Calculated properties

Q: What does r²SCAN give for a CuInSSe(010) slab (Cc, #9) (top layer CuS, then In, from the bulk band edges)?
A: The ionization energy is 5.1 eV.